Calculated properties

1. In5GaN6 (space group P31m): GFN1-xTB (tight binding) energy of mixing from InN and GaN in the P63mc structure -32.92 meV/atom